LAK on r2SCAN geometries predicts that an O atom (bonded to 1 Ga and 2 Zn; 3.54 Å from the defect) at an O vacancy (charge 0; the missing O was bonded to 2 In and 1 Ga; nearest metals In at 1.7 Å, In at 1.8 Å, Ga at 2.4 Å, Ga at 3.5 Å and In at 3.7 Å) in a-InGaZnO₄ (cooling rate 270 K/ps) (remark: such values missed their lab check; a learned potential made the glass; includes a lasting rearrangement of the glass) has a ¹⁷O C_Q of 5.13 MHz.